[DFT-r2SCAN] ScCuS₂ in No. 156: crystal density = 3.96 g/cm³, energy relative to the most stable decomposition products = -30 meV per atom, crystal binding energy relative to isolated atoms = 4.94 eV per atom